DFT results

When HfGe₂SiO₈ in Pmmm, No. 47 is calculated with PBE (remark: doubtful), the average distance from the Hf site to its 6 nearest neighbors is 2.038 Å. We ran r2SCAN+D3(BJ) on HfMoS₄ in Cm, No. 8 and found that its average distance from the Hf site to its 6 nearest neighbors is 2.521 Å. We ran PBEsol on ordered HfSe₁.₇₅Te₀.₂₅ in Cm, No. 8 and found that its average distance from the Hf site to its 6 nearest neighbors is 2.685 Å. We ran PBEsol on HfSi3O8 in C2/m and found that its average distance from the Hf site to its 6 nearest neighbors is 2.032 Å. We ran PBE on HfSnPt2S8 in C2/m and found that its average distance from the Hf site to its 6 nearest neighbors is 2.562 Å. We ran PBEsol on NbWHf₂O₈ in Pm, No. 6 and found that its average distance from the Hf site to its 6 nearest neighbors is 2.064 Å. We ran rev-vdW-DF2 on HfPtSSe₃ in Pm, No. 6 and found that its average distance from the Hf site to its 6 nearest neighbors is 2.641 Å. We ran r²SCAN on Sr₂HfSnO₆ in Fm3̄m, No. 225 (remark: doubtful) and found that its average distance from the Hf site to its 6 nearest neighbors is 2.045 Å. We ran PBEsol on ordered Hf₀.₁₂₅Ti₀.₈₇₅N in P2/m, No. 10 and found that its average distance from the Hf site to its 6 nearest neighbors is 2.171 Å. We ran PBE+D3(BJ) on hafnium(IV) chloride in P2/c, No. 13 and found that its average distance from the Hf site to its 6 nearest neighbors is 2.478 Å. We ran PBE+D3(BJ) on HfSnS4 in P2/m and found that its average distance from the Hf site to its 6 nearest neighbors is 2.557 Å. When H₂Sb₂HfO₆ in P3̄m1, No. 164 is calculated with PBE+D3(BJ) (remark: doubtful), the average distance from the Hf site to its 6 nearest neighbors is 2.070 Å.